Simulation summary

| formula | case | method | remark | result |
|---|---|---|---|---|
| the reaction Rh(EtCp)(cod)* → Rh(cod)* + (EtCp)* on Rh(211) precovered with 7.9 NH per nm² | 1.78 nm² cell, cod: 1,5-cyclooctadiene | optB88-vdW//rev-vdW-DF2 | the same calculation in rev-vdW-DF2 missed its lab check on clean surfaces' barriers; any barrier to entering the layer is left out; only an estimate, as no saddle converged | energy of the transition state relative to the gas-phase reactant -0.08 eV |
| bond-breaking step NH3* → NH2* + hydrogen adatom on molybdenum (110) with a preadsorbed PF3 density of 3.6 nm⁻² | A = 1.12 nm² | r2SCAN+rVV10//rev-vdW-DF2 | the same calculation in rev-vdW-DF2 missed its lab check on clean surfaces' barriers; any barrier to entering the layer is left out | energy of the transition state relative to the gas-phase reactant -0.64 eV |
| reaction Ir(Me-amd)(CO)2* → Ir(Me-amd)(CO)* + CO* on Ir(111) precovered with 11.2 Al per nm² | 1.61 nm² cell, Me-amd: N,N'-dimethylacetamidinate | optB88-vdW//rev-vdW-DF2 | the same calculation in rev-vdW-DF2 missed its lab check on clean surfaces' barriers; the barrier may be far too high, as the path may not begin at the reactant's lowest pose; the surface itself rearranges; the search may have missed a lower arrangement of the layer | energy of the transition state relative to the gas-phase reactant -2.52 eV |
| dissociation of adsorbed CH3CH(CH3)OH into adsorbed CH3CH(CH3)O and H on Cl-precovered Ru(0001) (5.9 Cl atoms per nm²) | A = 1.02 nm² | RPBE//rev-vdW-DF2 | any barrier to entering the layer is left out | energy of the transition state relative to the gas-phase reactant 1.18 eV |
| Si3H8* → SiH3SiHSiH3* + H* on Ni/Si-terminated NiSi(111) with 1.9 acac per nm² | 1.54 nm² cell, acac: acetylacetonate | optB88-vdW//rev-vdW-DF2 | the same calculation in rev-vdW-DF2 missed its lab check on clean surfaces' barriers; any barrier to entering the layer is left out | energy of the transition state relative to the gas-phase reactant -0.62 eV |
| reaction SiH3N(CH3)2* → N(CH3)2* + SiH3* on Si-terminated Mo3Si(110) precovered with 3.7 PF3 per nm² | A = 1.35 nm² | RPBE//rev-vdW-DF2 | - | energy of the transition state relative to the gas-phase reactant 1.85 eV; energy of the transition state less that on the clean surface, both relative to the gas 1.36 eV |
| the reaction Al(CH3)2Cl* → Al(CH3)Cl* + CH3* on Al-terminated RuAl(100) precovered with 3.1 (Cp) per nm² | 1.61 nm² cell | RPBE//rev-vdW-DF2 | the saddle has no imaginary mode on a rigid slab; any barrier to entering the layer is left out | energy of the transition state relative to the gas-phase reactant 1.54 eV |
| reaction Ti(N(CH3)2)2Cl2* → Ti(CH3NCH2)(N(CH3)2)Cl2* + H* on Al-terminated Al3Ti(110) precovered with 17.1 H per nm² | A = 1.4 nm² | rev-vdW-DF2 | this method missed its lab check on clean surfaces' barriers; the barrier may be far too high, as the path may not begin at the reactant's lowest pose; the layer rearranges into a higher form than its reference, and a lower one may exist; the search may have missed a lower arrangement of the layer; the barrier may be too low, as DFT didn't follow the whole path | energy of the transition state relative to the gas-phase reactant -0.07 eV; energy of the transition state less that on the clean surface, both relative to the gas 0.49 eV |